Simulation summary

We ran PET-MAD-S 1.6 (machine-learned potential) on Heusler TiRu2Al (Fm-3m) and found that its ΔEf is -0.87 eV per atom.
We ran PBE on a neutral C vacancy (VC) (next to 3 Nb and 1 Si) in NbSiC2 (P6_3mc) (32-atom cell) and found that its density of electronic states g(E) within roughly 0.4 eV on either side of the Fermi level is 0.393 states/eV per atom.
We ran rev-vdW-DF2 on HfTiSe2Te2 (Pm) and found that its density of electronic states g(E) within roughly 0.4 eV on either side of the Fermi level is 0.410 states/eV per atom.
When PbGeSe2 (Pmn21) is calculated with rVV10, the density is 6.524 g/cm3, the ⟨dNN⟩ is 2.854 Å, the lattice constant a is 4.195 Å, the lattice parameter b is 12.03 Å, the cell length c is 4.416 Å and the avg. distance from Pb to its 3 NNs is 3.027 Å.
When a sheet of WMoS2Se2 (Cm) (1 layer) is calculated with optB88-vdW, the E_vac − E_CBM is 4.14 eV.
When a neutral Si vacancy (VSi) (next to 2 Ge, 3 Si and 5 W) in W2MoGe2Si4 (Cm) (27-atom cell) is calculated with PBEsol, the density of electronic states g(E) within roughly 0.4 eV on either side of the Fermi level is 0.350 states/eV per atom.
When a substitutional Pb impurity at the Al site (PbAl) (site 2 of 5) in Al5P2As3 (R3m) (1 in 20) is calculated with PBEsol, the lattice constant a is 3.979 Å, the cell length c is 48.80 Å, the ⟨d⟩ from the doped site to its 4 NNs is 2.682 Å and the lattice volume change on a per-atom basis is 1.589 %.
We ran PBE on a (0 1 0) slab of Ge2SiC3 (Cm) (6.4 Å film) and found that its E_vac − E_CBM is 4.41 eV.